Simulation summary

[r2SCAN+rVV10] Al1 In2 Na1 Te4 (I222): formation energy = -0.6 eV/atom
[r2SCAN+rVV10] Na2 P2 Pd1 S6 (C2/m): density = 2.78 g/cm³, energy above competing phases = 52 meV/atom, cohesive energy = 3.60 eV/atom
[r2SCAN+U] Co1 Cu1 Eu2 O6 (C2/m): formation energy = -2.1 eV/atom
[r2SCAN+rVV10] K2 S3 Ti1 (Cmcm): volume = 26 Å³/atom